Compound & Space group & Theory & Volume per atom [Å3/atom] \\
\hline
Cl$_{6}$CoK$_{2}$ & Fm-3m & r²SCAN+U & 24.9 \\